{"formula": "gaseous Fe(tfac)2", "case": "tfac: trifluoroacetylacetonato", "xc": "ωB97M(2)//PBE0-D3(BJ)", "E(S=1) − E(S=2) [kJ/mol]": 34.3}